Relaxed structures from a DFT study of C on O's site in a stack of amorphous Al2O3 between TiN(001) electrodes with 5.2 more O per nm²

They can include metastable forms and reference structures, such as a clean host or a free molecule. Learned potentials proposed many of the starting structures, and made any amorphous part.

A periodic cell (Al68CN65O113Ti65), relaxed in r2SCAN:
312
Lattice="10.79 0 0 0 10.79 0 0.1492 -0.0123 27.499" pbc="T T T"
Ti 6.312 5.916 0.043
Ti 1.409 9.283 -0.001
Ti 8.818 4.159 0.051
N 0.159 4.626 0.121
Ti 2.308 5.043 0.108
N 4.315 5.471 0.109
N 8.479 6.366 0.138
Ti 10.618 6.867 0.113
Ti 8.058 8.5 0.098
N 0.965 0.555 0.161
N 5.139 1.333 0.168
N 9.302 2.188 0.152
N 2.663 2.991 0.164
N 6.787 3.829 0.163
N 5.94 7.976 0.218
N 10.113 8.855 0.203
N 3.489 9.632 0.226
N 7.62 10.473 0.161
N 1.828 7.174 0.254
N 9.705 0.112 2.22
N 3.069 0.925 2.229
Ti 5.141 1.352 2.235
N 7.213 1.756 2.217
Ti 9.296 2.147 2.236
N 0.582 2.586 2.2
Ti 2.686 2.978 2.245
Ti 6.767 3.801 2.239
N 8.871 4.243 2.157
Ti 0.174 4.619 2.215
N 2.243 5.065 2.206
N 6.384 5.905 2.187
Ti 8.453 6.328 2.215
N 10.541 6.745 2.208
N 3.898 7.561 2.236
Ti 5.925 7.991 2.248
N 8.041 8.411 2.202
N 1.41 9.248 2.241
N 5.554 10.063 2.229
Ti 0.977 0.544 2.254
N 4.726 3.407 2.25
Ti 4.324 5.467 2.258
Ti 1.858 7.173 2.28
Ti 10.13 8.869 2.284
Ti 3.485 9.654 2.263
Ti 7.626 10.502 2.257
N 5.148 1.335 4.344
N 9.296 2.168 4.336
N 2.658 2.994 4.344
N 6.803 3.826 4.349
Ti 8.882 4.248 4.333
N 0.167 4.659 4.331
Ti 2.24 5.069 4.327
Ti 6.391 5.896 4.328
N 8.466 6.32 4.331
Ti 10.539 6.732 4.321
N 5.973 7.978 4.347
Ti 8.049 8.397 4.343
N 7.637 10.474 4.349
Ti 9.71 0.103 4.352
N 0.994 0.508 4.35
Ti 3.076 0.917 4.377
Ti 7.219 1.755 4.365
Ti 0.587 2.586 4.379
Ti 4.732 3.406 4.389
N 4.316 5.482 4.365
N 1.824 7.148 4.368
Ti 3.897 7.561 4.385
N 10.126 8.815 4.37
Ti 1.407 9.224 4.355
N 3.484 9.634 4.357
Ti 5.561 10.054 4.367
Ti 5.155 1.31 6.441
Ti 9.315 2.143 6.445
Ti 2.656 2.983 6.443
Ti 0.163 4.681 6.431
Ti 8.491 6.343 6.436
Ti 5.986 7.979 6.434
Ti 3.475 9.622 6.446
Ti 7.664 10.463 6.44
N 9.719 0.086 6.487
Ti 0.987 0.471 6.455
N 3.072 0.906 6.514
N 7.231 1.747 6.496
N 0.587 2.58 6.502
N 4.734 3.401 6.512
Ti 6.815 3.834 6.467
N 8.891 4.245 6.49
N 2.236 5.065 6.5
Ti 4.31 5.486 6.48
N 6.401 5.904 6.49
N 10.534 6.735 6.475
Ti 1.792 7.15 6.47
N 3.902 7.554 6.514
N 8.057 8.4 6.519
Ti 10.135 8.813 6.476
N 1.409 9.213 6.5
N 5.568 10.042 6.494
N 1.019 0.488 8.541
N 5.147 1.313 8.513
N 9.322 2.16 8.489
N 2.665 2.957 8.52
N 6.83 3.83 8.532
N 4.33 5.483 8.528
N 8.454 6.337 8.507
N 1.798 7.119 8.512
N 5.999 7.965 8.514
N 3.497 9.613 8.515
N 7.654 10.476 8.542
Ti 0.615 2.553 8.629
Ti 4.673 3.326 8.642
Ti 8.927 4.238 8.638
N 0.161 4.672 8.569
N 10.116 8.817 8.561
Ti 3.088 0.867 8.683
Ti 7.254 1.689 8.659
Ti 2.176 5.083 8.733
Ti 6.468 5.965 8.682
Ti 3.926 7.58 8.665
Ti 8.027 8.453 8.721
Ti 5.554 10.026 8.741
Ti 1.421 9.188 8.842
Ti 9.753 0.106 8.904
Ti 10.477 6.748 8.92
O 7.234 2 10.468
O 4.876 3.589 10.514
O 2.556 5.056 10.514
O 6.287 5.627 10.519
O 9.813 0.192 10.636
O 0.596 2.58 10.591
O 8.692 4.154 10.568
O 3.957 7.277 10.551
O 1.645 9.011 10.557
O 5.525 9.887 10.553
O 3.189 0.91 10.659
Al 6.783 3.838 10.735
O 10.185 6.81 10.657
Al 4.421 5.487 10.768
O 7.918 8.589 10.764
Al 10.052 3.439 11.456
Al 1.953 1.85 11.565
Al 2.714 8.092 11.586
Al 4.466 0.142 11.74
Al 9.247 7.883 11.675
Al 6.906 9.616 11.877
Al 7.342 1.717 12.229
O 6.202 0.398 12.338
O 2.733 3.214 12.337
Al 2.031 4.876 12.25
Al 10.181 0.025 12.371
O 9.146 2.198 12.437
O 10.439 9.032 12.355
O 3.73 9.364 12.386
O 6.425 3.229 12.493
O 0.273 4.415 12.511
O 4.415 5.156 12.545
O 2.084 6.68 12.456
O 1.067 0.824 12.698
Al 4.552 3.242 12.721
O 8.343 10.375 12.897
O 4.217 1.359 13.105
O 8.675 7.524 13.342
O 6.184 8.634 13.304
Al 4.484 8.727 13.829
Al 10.616 8.211 13.873
O 1.62 8.589 14.033
Al 9.43 2.45 14.19
O 0.101 6.471 14.249
O 10.085 0.591 14.302
O 2.067 4.91 14.334
Al 4.804 5.524 14.308
Al 2.057 6.798 14.274
Al 7.2 7.568 14.282
O 9.084 4.197 14.368
Al 0.139 4.618 14.375
O 6.569 5.92 14.446
O 3.933 7.134 14.358
Al 1.057 1.15 14.509
Al 8.487 0.001 14.6
O 4.491 3.76 14.56
O 7.851 1.7 14.707
O 0.305 2.792 14.725
Al 4.081 0.889 14.799
O 2.64 1.855 15.058
O 3.911 9.875 15.077
Al 2.866 3.577 15.245
Al 7.884 5.034 15.274
O 10.03 8.564 15.483
Al 2.218 9.138 15.606
O 1.375 10.659 15.742
O 5.331 1.379 15.974
Al 6.835 2.245 16.005
Al 10.5 6.724 16.011
O 6.389 8.104 15.969
O 1.643 7.286 16.062
O 8.657 6.332 16.196
O 8.176 10.236 16.206
O 7.03 3.937 16.33
O 0.107 4.994 16.295
O 4.544 5.66 16.459
O 2.51 3.832 16.983
Al 5.606 6.875 17.037
Al 9.665 9.182 17.082
Al 6.946 9.384 17.104
C 0.232 2.044 17.316
Al 1.43 0.42 17.445
O 9.795 1.623 17.402
O 2.55 9.039 17.445
Al 0.786 3.954 17.507
O 10.434 7.418 17.685
O 3.462 0.704 17.775
Al 5.201 1.412 17.848
O 7.059 1.818 17.77
Al 3.721 4.851 17.834
Al 1.531 7.521 17.834
Al 8.508 6.772 17.959
O 8.198 8.531 17.998
O 0.136 9.985 17.966
O 4.95 3.395 18.13
O 6.819 6.03 18.086
O 5.738 10.277 18.052
Al 6.771 4.158 18.173
Al 4.066 9.508 18.164
O 4.827 7.831 18.302
O 2.288 6.005 18.391
O 8.617 3.864 18.495
Al 8.592 2.086 18.628
O 1.489 0.655 19.309
O 0.379 4.048 19.339
Al 3.187 1.034 19.559
O 4.306 5.432 19.595
O 9.222 6.313 19.575
O 1.232 7.944 19.615
Al 0.743 9.87 19.717
O 5.038 1.356 19.756
Al 9.5 4.58 19.828
O 6.576 3.833 19.921
O 3.774 10.01 19.863
Al 5.258 7.04 19.977
O 3.021 2.782 20.11
Al 4.86 3.262 20.134
Al 2.726 6.336 20.098
O 9.075 1.452 20.177
Al 10.352 7.56 20.179
O 9.9 9.305 20.267
Al 5.627 10.33 20.319
O 6.218 8.582 20.383
Al 1.53 3.536 20.662
O 3.689 7.575 20.94
O 7.053 0.206 21.25
O 1.865 5.224 21.183
O 6.45 6.26 21.206
Al 8.741 10.332 21.225
O 1.592 9.908 21.343
O 8.909 4.038 21.408
Al 6.792 4.485 21.558
Al 3.313 9.258 21.592
Al 9.592 2.222 21.748
O 0.529 2.718 21.844
O 10.631 6.89 21.802
O 5.241 3.53 21.903
Al 6.889 7.859 21.86
O 4.885 10.075 21.994
O 8.425 8.68 22.155
O 9.852 0.399 22.324
Al 0.988 5.781 22.603
Al 0.641 10.492 22.746
Al 5.984 0.402 22.782
Al 9.697 7.806 23.039
O 7.199 4.682 23.288
O 4.664 1.413 23.428
O 8.986 2.521 23.449
O 2.704 3.538 23.368
O 2.934 9.51 23.428
O 1.579 0.979 23.535
O 0.198 8.924 23.518
Al 4.436 3.381 23.554
O 0.139 4.598 23.632
O 2.031 6.786 23.6
O 6.352 7.743 23.553
Al 1.192 2.768 23.655
Al 8.96 4.415 23.658
O 4.625 5.326 23.824
O 8.948 6.416 23.783
O 7.328 10.649 23.835
Al 3.237 0.437 24.011
Al 6.224 5.971 24.065
Al 1.794 8.426 24.251
Al 8.514 1.12 24.493
Al 3.241 5.956 24.653
Al 6.934 9.056 24.681
O 4.828 3.335 25.397
O 9.708 0.282 25.48
O 0.681 2.901 25.459
O 9.18 4.537 25.547
Al 0.321 4.777 25.546
O 7.41 1.84 25.637
Al 8.719 6.461 25.593
O 3.801 7.369 25.558
O 8.233 8.296 25.618
O 5.657 9.751 25.63
O 3.231 0.784 25.689
O 2.131 5.112 25.706
O 6.883 6.022 25.672
O 10.613 6.577 25.761
O 1.571 9.143 25.772
Ti 4.877 3.372 27.117
Ti 9.854 0.117 27.243
Ti 0.748 2.521 27.305
Ti 3.993 7.568 27.327
Ti 3.235 0.918 27.409
Ti 7.321 1.732 27.371
Ti 5.65 10.014 27.379

A periodic cell (Al68N65O114Ti65), relaxed in r2SCAN:
312
Lattice="10.79 0 0 0 10.79 0 0.1492 -0.0123 27.499" pbc="T T T"
Ti 8.82 4.15 0.047
Ti 6.312 5.908 0.048
N 0.16 4.618 0.121
Ti 2.309 5.036 0.109
N 4.316 5.464 0.108
N 8.481 6.356 0.138
Ti 10.619 6.86 0.109
Ti 8.06 8.491 0.093
N 0.967 0.548 0.157
N 5.14 1.327 0.169
N 9.302 2.18 0.151
N 2.665 2.984 0.164
N 6.787 3.821 0.165
N 5.94 7.971 0.216
N 10.114 8.849 0.198
N 3.491 9.626 0.222
N 7.622 10.466 0.16
N 1.828 7.169 0.252
N 9.705 0.107 2.22
N 3.069 0.921 2.229
Ti 5.141 1.348 2.236
N 7.213 1.751 2.218
Ti 9.296 2.143 2.237
N 0.582 2.581 2.2
Ti 2.686 2.973 2.246
Ti 6.768 3.797 2.24
N 8.871 4.238 2.158
Ti 0.173 4.614 2.215
N 2.243 5.061 2.207
N 6.384 5.901 2.188
Ti 8.454 6.323 2.215
N 10.541 6.741 2.207
N 3.898 7.558 2.236
Ti 5.925 7.989 2.247
N 8.041 8.407 2.2
N 1.41 9.244 2.239
N 5.554 10.059 2.229
Ti 0.977 0.538 2.253
N 4.726 3.404 2.253
Ti 4.323 5.463 2.259
Ti 1.857 7.171 2.279
Ti 10.13 8.865 2.282
Ti 3.485 9.65 2.262
Ti 7.627 10.496 2.256
N 5.147 1.334 4.347
N 9.295 2.166 4.339
N 2.657 2.993 4.346
Ti 8.881 4.246 4.335
N 0.165 4.658 4.333
Ti 2.238 5.068 4.328
Ti 6.39 5.895 4.329
N 8.464 6.319 4.332
Ti 10.537 6.731 4.322
N 5.972 7.977 4.348
Ti 8.048 8.397 4.343
Ti 9.708 0.102 4.353
N 0.993 0.507 4.351
Ti 3.075 0.915 4.378
Ti 7.218 1.753 4.366
Ti 0.585 2.584 4.38
Ti 4.731 3.405 4.391
N 6.802 3.825 4.352
N 4.315 5.481 4.366
N 1.822 7.147 4.368
Ti 3.895 7.56 4.386
N 10.124 8.814 4.37
Ti 1.405 9.223 4.356
N 3.483 9.634 4.357
Ti 5.56 10.053 4.368
N 7.636 10.473 4.351
Ti 5.154 1.312 6.446
Ti 9.312 2.143 6.45
Ti 2.653 2.985 6.447
Ti 0.161 4.681 6.434
Ti 8.489 6.344 6.438
Ti 5.985 7.983 6.435
Ti 3.473 9.626 6.448
Ti 7.661 10.466 6.444
N 9.716 0.088 6.489
Ti 0.984 0.474 6.458
N 3.069 0.909 6.518
N 7.228 1.748 6.502
N 0.584 2.581 6.506
N 4.731 3.403 6.516
Ti 6.813 3.835 6.471
N 8.888 4.246 6.493
N 2.233 5.067 6.503
Ti 4.307 5.487 6.482
N 6.398 5.906 6.492
N 10.532 6.737 6.476
Ti 1.788 7.151 6.471
N 3.899 7.557 6.514
N 8.055 8.402 6.521
Ti 10.13 8.815 6.478
N 1.406 9.215 6.501
N 5.566 10.045 6.497
N 1.015 0.492 8.546
N 5.144 1.318 8.519
N 9.318 2.163 8.496
N 2.66 2.962 8.526
N 6.825 3.835 8.537
N 4.326 5.489 8.531
N 8.45 6.341 8.508
N 1.795 7.124 8.513
N 5.996 7.97 8.517
N 3.495 9.619 8.517
N 7.65 10.48 8.55
Ti 0.611 2.556 8.639
Ti 4.668 3.332 8.647
Ti 8.924 4.242 8.644
N 0.158 4.676 8.572
N 10.111 8.822 8.562
Ti 3.085 0.872 8.691
Ti 7.25 1.694 8.675
Ti 2.171 5.09 8.738
Ti 6.464 5.971 8.682
Ti 3.923 7.585 8.662
Ti 8.022 8.457 8.732
Ti 1.416 9.194 8.84
Ti 5.55 10.03 8.751
Ti 9.749 0.109 8.916
Ti 10.472 6.753 8.924
O 7.229 2.016 10.48
O 4.866 3.601 10.522
O 2.552 5.081 10.522
O 6.28 5.639 10.522
O 9.807 0.186 10.649
O 0.589 2.584 10.601
O 8.687 4.166 10.569
O 3.955 7.292 10.552
O 1.639 9.024 10.556
O 5.516 9.895 10.564
O 3.189 0.924 10.666
Al 6.776 3.852 10.738
O 10.173 6.821 10.657
Al 4.417 5.502 10.769
O 7.911 8.594 10.774
Al 10.049 3.458 11.466
Al 1.947 1.857 11.575
Al 2.717 8.112 11.58
Al 4.468 0.158 11.749
Al 9.239 7.886 11.688
Al 6.904 9.632 11.888
O 6.211 0.42 12.338
Al 7.34 1.752 12.255
O 2.717 3.23 12.348
Al 2.036 4.913 12.259
Al 10.183 0.013 12.382
O 9.141 2.223 12.448
O 10.441 9.02 12.372
O 3.709 9.387 12.403
O 6.412 3.26 12.499
O 0.267 4.484 12.476
O 2.079 6.727 12.484
O 4.391 5.175 12.551
O 1.077 0.805 12.698
Al 4.54 3.257 12.719
O 8.343 10.346 12.92
O 4.22 1.373 13.115
O 6.152 8.659 13.312
O 8.657 7.525 13.357
Al 10.589 8.212 13.902
Al 4.45 8.752 13.854
O 1.584 8.633 14.104
Al 9.433 2.457 14.216
O 10.081 0.602 14.295
Al 0.13 4.633 14.338
O 2.063 4.939 14.337
Al 4.785 5.532 14.318
O 0.088 6.479 14.28
Al 2.053 6.834 14.307
Al 7.167 7.586 14.272
O 9.077 4.209 14.376
O 3.927 7.152 14.382
Al 1.044 1.182 14.498
O 6.554 5.934 14.456
Al 8.484 0.008 14.612
O 0.333 2.83 14.597
O 4.472 3.765 14.56
O 7.825 1.701 14.662
Al 4.084 0.913 14.815
O 2.631 1.854 15.06
O 3.863 9.904 15.107
Al 2.837 3.579 15.226
Al 7.88 5.051 15.278
O 10.021 8.561 15.514
Al 2.161 9.22 15.663
O 1.292 10.751 15.84
O 5.354 1.373 15.974
Al 6.839 2.266 15.976
O 6.373 8.112 15.966
Al 10.509 6.705 16.052
O 1.636 7.256 16.091
O 8.665 6.315 16.239
O 8.165 10.235 16.219
O 7.002 3.958 16.316
O 0.098 4.951 16.316
O 4.519 5.65 16.459
O 9.753 1.825 17.03
O 2.503 3.787 16.995
Al 5.569 6.885 17.023
Al 9.623 9.158 17.104
Al 6.938 9.374 17.115
O 0.377 2.159 17.305
Al 1.178 0.511 17.511
Al 0.805 3.948 17.521
O 2.489 9.056 17.474
O 7.12 1.836 17.733
O 10.452 7.45 17.717
O 3.553 0.684 17.783
Al 3.73 4.817 17.838
Al 5.261 1.405 17.856
Al 1.554 7.499 17.851
Al 8.468 6.741 17.987
O 8.172 8.499 18.007
O 10.741 10.107 18.034
O 4.97 3.377 18.131
O 6.768 6.04 18.108
Al 4.034 9.567 18.14
O 5.78 10.277 18.107
Al 6.776 4.148 18.171
O 4.796 7.864 18.273
O 8.623 3.92 18.445
O 2.278 5.966 18.41
Al 8.719 2.127 18.489
O 1.521 0.624 19.28
O 0.378 4.015 19.312
Al 3.224 1.016 19.537
O 4.327 5.429 19.57
O 9.225 6.287 19.577
O 1.243 7.961 19.615
Al 0.734 9.856 19.741
O 5.082 1.352 19.774
Al 9.488 4.546 19.831
O 6.595 3.831 19.921
Al 5.29 7.029 19.931
O 3.796 10.01 19.868
O 9.201 1.627 20.062
O 3.035 2.761 20.089
Al 4.893 3.223 20.139
Al 2.769 6.303 20.106
Al 10.375 7.517 20.163
O 9.903 9.245 20.309
Al 5.68 10.304 20.269
O 6.265 8.548 20.357
Al 1.539 3.508 20.643
O 3.716 7.563 20.926
O 7.12 0.186 21.209
O 1.884 5.193 21.171
O 6.441 6.238 21.207
O 1.615 9.916 21.338
Al 8.733 10.189 21.308
O 8.917 4.068 21.44
Al 6.8 4.475 21.562
Al 3.349 9.253 21.573
Al 9.607 2.206 21.704
O 0.544 2.709 21.839
O 10.651 6.852 21.796
O 5.25 3.514 21.902
Al 6.859 7.825 21.872
O 4.955 10.026 21.968
O 8.412 8.617 22.207
O 9.867 0.378 22.252
Al 1.013 5.748 22.597
Al 0.65 10.484 22.732
Al 6.008 0.389 22.75
Al 9.726 7.756 23.045
O 7.194 4.658 23.298
O 4.676 1.385 23.402
O 8.998 2.491 23.422
O 2.713 3.513 23.367
O 2.965 9.503 23.411
O 1.579 0.963 23.538
O 0.214 8.907 23.497
Al 4.445 3.365 23.552
Al 8.967 4.396 23.627
O 0.155 4.576 23.632
O 2.043 6.771 23.591
O 6.337 7.716 23.566
Al 1.194 2.755 23.654
O 4.622 5.306 23.828
O 8.957 6.379 23.781
O 7.348 10.635 23.811
Al 3.246 0.43 24.006
Al 6.221 5.945 24.075
Al 1.822 8.419 24.236
Al 8.51 1.121 24.495
Al 3.245 5.946 24.659
Al 6.941 9.04 24.673
O 4.834 3.314 25.395
O 9.706 0.275 25.472
O 0.687 2.886 25.461
O 9.185 4.515 25.542
Al 0.322 4.763 25.544
O 7.405 1.834 25.635
Al 8.72 6.437 25.591
O 3.799 7.365 25.555
O 8.236 8.277 25.611
O 5.674 9.75 25.624
O 3.242 0.779 25.684
O 2.132 5.102 25.705
O 6.886 6.004 25.678
O 10.614 6.563 25.758
O 1.579 9.135 25.757
Ti 4.879 3.363 27.115
Ti 9.852 0.111 27.237
Ti 0.75 2.513 27.306
Ti 3.994 7.564 27.327
Ti 3.237 0.911 27.405
Ti 7.321 1.726 27.372
Ti 5.655 10.008 27.374
Ti 1.558 9.264 27.486

A periodic cell (Al68CN65O113Ti65, net moment 1 μB), relaxed in HSE06:
312
Lattice="10.79 0 0 0 10.79 0 0.1492 -0.0123 27.499" pbc="T T T"
Ti 8.828 4.125 0.028
Ti 6.334 5.917 0.042
Ti 2.294 5.021 0.117
N 4.32 5.445 0.146
Ti 10.617 6.819 0.132
Ti 8.072 8.473 0.11
N 0.971 0.527 0.176
N 5.144 1.308 0.196
N 9.3 2.171 0.167
N 2.669 2.97 0.189
N 6.806 3.813 0.186
N 0.162 4.605 0.15
N 8.477 6.343 0.165
N 5.941 7.937 0.234
N 10.116 8.816 0.227
N 3.482 9.606 0.242
N 7.629 10.438 0.184
N 1.822 7.145 0.277
N 9.705 0.091 2.199
N 3.074 0.908 2.233
Ti 5.172 1.358 2.246
N 7.219 1.73 2.217
N 0.583 2.568 2.202
N 4.732 3.381 2.232
Ti 6.751 3.808 2.249
N 8.877 4.227 2.157
N 2.247 5.04 2.211
N 6.386 5.887 2.178
Ti 8.434 6.325 2.238
N 10.545 6.721 2.217
N 3.896 7.538 2.238
N 8.043 8.386 2.2
N 1.416 9.228 2.231
N 5.555 10.031 2.237
Ti 0.947 0.514 2.261
Ti 9.277 2.099 2.258
Ti 2.714 2.947 2.266
Ti 0.173 4.581 2.25
Ti 4.347 5.422 2.281
Ti 1.886 7.158 2.294
Ti 5.899 7.936 2.265
Ti 10.161 8.879 2.293
Ti 3.448 9.65 2.275
Ti 7.671 10.456 2.27
Ti 9.706 0.108 4.341
N 1.003 0.493 4.343
N 5.146 1.316 4.332
N 9.303 2.152 4.329
N 2.657 2.978 4.336
N 6.811 3.802 4.344
Ti 8.931 4.226 4.332
N 0.171 4.643 4.325
Ti 2.192 5.073 4.33
Ti 6.423 5.878 4.321
N 8.469 6.3 4.328
Ti 10.521 6.665 4.314
N 5.984 7.96 4.34
Ti 8.025 8.389 4.327
Ti 1.428 9.179 4.346
N 3.486 9.611 4.346
N 7.637 10.462 4.344
Ti 3.102 0.867 4.369
Ti 7.207 1.724 4.353
Ti 0.598 2.615 4.363
Ti 4.714 3.365 4.384
N 4.317 5.468 4.362
N 1.821 7.133 4.359
Ti 3.924 7.58 4.38
N 10.121 8.794 4.357
Ti 5.55 10.045 4.355
Ti 0.951 0.448 6.429
Ti 5.19 1.336 6.41
Ti 9.294 2.101 6.413
Ti 2.686 2.968 6.413
Ti 6.787 3.842 6.448
Ti 0.172 4.666 6.392
Ti 8.479 6.358 6.41
N 10.535 6.72 6.449
Ti 1.802 7.144 6.447
Ti 5.974 7.934 6.404
Ti 3.441 9.627 6.41
Ti 7.709 10.421 6.413
N 9.719 0.073 6.479
N 3.074 0.896 6.492
N 7.237 1.723 6.478
N 0.588 2.567 6.484
N 4.737 3.382 6.507
N 8.896 4.232 6.473
N 2.232 5.051 6.485
Ti 4.328 5.442 6.467
N 6.409 5.896 6.482
N 3.904 7.545 6.499
N 8.053 8.386 6.498
Ti 10.151 8.818 6.456
N 1.411 9.203 6.484
N 5.57 10.027 6.46
N 1.026 0.483 8.492
N 5.149 1.312 8.474
N 9.328 2.145 8.453
N 2.67 2.954 8.485
N 6.837 3.801 8.484
N 0.155 4.672 8.542
N 4.332 5.474 8.499
N 8.454 6.336 8.475
N 1.793 7.119 8.464
N 6.009 7.951 8.485
N 10.111 8.814 8.519
N 3.486 9.605 8.477
N 7.663 10.461 8.509
Ti 0.62 2.574 8.624
Ti 4.66 3.291 8.623
Ti 8.953 4.199 8.613
Ti 3.949 7.601 8.63
Ti 3.077 0.843 8.654
Ti 7.255 1.666 8.653
Ti 2.151 5.096 8.712
Ti 6.501 5.949 8.663
Ti 5.549 10.025 8.711
Ti 8.006 8.47 8.766
Ti 1.427 9.159 8.802
Ti 9.784 0.111 8.887
Ti 10.439 6.745 8.91
O 7.257 1.925 10.441
O 0.601 2.618 10.549
O 4.878 3.577 10.454
O 8.697 4.13 10.506
O 2.515 5.128 10.476
O 6.309 5.589 10.451
O 3.947 7.287 10.487
O 1.622 8.971 10.497
O 5.502 9.902 10.493
O 9.908 0.188 10.588
O 3.162 0.928 10.595
O 10.143 6.889 10.624
Al 6.798 3.78 10.732
Al 4.417 5.488 10.665
O 7.933 8.633 10.752
Al 1.987 1.922 11.545
Al 10.054 3.467 11.454
Al 2.703 8.078 11.541
Al 4.414 0.152 11.71
Al 9.271 7.969 11.721
Al 6.866 9.623 11.887
Al 7.381 1.569 12.232
O 6.089 0.361 12.348
O 2.739 3.326 12.253
Al 1.99 4.959 12.253
O 3.652 9.376 12.335
Al 10.195 0.096 12.375
O 9.153 2.263 12.425
O 6.433 3.15 12.439
O 4.476 5.21 12.424
O 10.468 9.096 12.439
O 0.25 4.483 12.475
O 2.06 6.753 12.511
O 1.105 0.908 12.668
Al 4.554 3.295 12.666
O 8.316 10.642 12.754
O 4.157 1.461 12.997
O 6.094 8.56 13.168
O 8.676 7.695 13.383
Al 4.448 8.749 13.778
Al 10.542 8.231 13.979
Al 4.891 5.642 14.116
O 10.129 0.571 14.221
Al 9.38 2.508 14.181
O 2.022 4.937 14.341
O 10.824 6.475 14.28
O 3.903 7.153 14.349
O 1.575 8.622 14.269
O 9.026 4.252 14.359
Al 0.095 4.641 14.373
O 6.611 6.054 14.388
Al 2.02 6.831 14.398
Al 7.186 7.844 14.4
Al 1.06 1.293 14.464
O 4.511 3.903 14.481
Al 8.554 -0.004 14.693
Al 4.117 1.055 14.712
O 0.243 2.844 14.658
O 7.903 1.692 14.798
O 3.921 10.051 14.914
O 2.667 2.011 14.971
O 7.507 9.536 15.209
Al 2.929 3.715 15.284
Al 7.832 5.117 15.266
O 10.048 8.483 15.635
Al 2.326 9.487 15.578
O 1.376 0.132 15.835
O 5.336 1.499 15.927
Al 6.858 2.319 16.027
Al 10.457 6.665 16.091
O 6.078 7.923 16.072
O 1.494 6.984 16.174
O 8.623 6.332 16.268
O 7.013 4.003 16.359
O 10.781 4.894 16.363
O 4.4 5.581 16.602
O 9.084 -0.006 16.689
Al 6.89 9.286 16.848
O 2.484 3.776 17.056
Al 5.431 6.789 17.196
O 2.781 8.874 17.186
Al 9.725 9.12 17.207
C 9.775 1.073 17.344
Al 0.846 0.5 17.473
Al 1.031 4.572 17.682
O 3.607 0.62 17.766
Al 5.268 1.303 17.805
O 7.018 1.876 17.794
Al 1.539 7.645 17.776
O 10.375 7.329 17.907
O 8.142 8.542 17.863
O 0.475 9.589 17.943
O 5.804 10.23 17.887
Al 3.753 4.721 17.962
Al 8.369 6.749 17.993
Al 4.118 9.525 18.105
O 4.949 3.35 18.247
Al 6.774 4.089 18.244
O 6.736 5.972 18.172
O 2.047 5.886 18.434
O 4.728 7.814 18.449
Al 8.642 1.97 18.618
O 8.578 3.755 18.593
O 1.419 0.667 19.189
O 0.365 3.96 19.291
Al 3.159 0.973 19.442
O 4.174 5.508 19.608
O 9.091 6.247 19.622
O 1.368 7.902 19.637
Al 0.863 9.804 19.744
O 5.077 1.262 19.779
O 3.74 9.978 19.845
Al 9.48 4.527 19.86
O 6.532 3.837 20.037
Al 10.357 7.498 19.958
O 3.018 2.686 20.096
Al 2.612 6.386 20.111
Al 5.127 7.089 20.064
Al 4.876 3.066 20.17
O 9.96 9.296 20.172
O 9.044 1.385 20.26
O 6.157 8.604 20.432
Al 5.595 10.332 20.389
Al 1.527 3.47 20.631
O 3.609 7.566 21.054
O 1.841 5.156 21.174
Al 8.783 10.375 21.161
O 7.042 0.164 21.319
O 6.288 6.312 21.285
O 1.629 9.977 21.35
O 9.179 4.012 21.507
Al 6.479 4.57 21.615
Al 3.302 9.259 21.619
O 10.664 6.878 21.674
Al 9.657 2.182 21.785
O 0.623 2.621 21.871
O 5.101 3.473 21.946
Al 6.878 7.892 21.871
O 4.83 10.114 22.038
O 8.444 8.672 22.07
O 9.881 0.354 22.352
Al 0.955 5.75 22.562
Al 5.996 0.376 22.833
Al 0.667 10.477 22.776
Al 9.723 7.781 22.898
O 7.205 4.707 23.224
O 4.685 1.386 23.517
O 8.999 2.482 23.47
O 2.709 3.565 23.525
Al 8.995 4.396 23.489
O 0.211 8.875 23.477
O 2.904 9.474 23.458
O 1.599 0.951 23.601
Al 4.424 3.322 23.644
O 0.156 4.564 23.639
O 2.003 6.72 23.608
O 6.401 7.754 23.585
Al 1.212 2.741 23.689
O 9.012 6.412 23.741
O 4.666 5.289 23.859
O 7.335 10.624 23.891
Al 3.248 0.389 24.053
Al 6.245 5.983 24.078
Al 1.769 8.364 24.251
Al 8.528 1.101 24.521
Al 3.221 5.866 24.634
Al 6.964 9.044 24.732
O 9.709 0.263 25.528
O 0.676 2.88 25.5
O 4.836 3.317 25.477
Al 0.308 4.749 25.536
O 9.186 4.526 25.557
Al 8.753 6.432 25.56
O 3.789 7.277 25.58
O 3.243 0.737 25.733
O 7.425 1.808 25.679
O 6.91 6 25.68
O 8.246 8.26 25.664
O 5.675 9.706 25.688
O 2.117 5.091 25.754
O 10.621 6.548 25.796
O 1.557 9.071 25.785
Ti 4.88 3.352 27.179
Ti 9.859 0.112 27.273
Ti 0.748 2.519 27.333
Ti 3.988 7.521 27.324
Ti 3.235 0.891 27.435
Ti 7.329 1.695 27.395
Ti 5.646 9.972 27.424
Ti 1.567 9.239 27.494
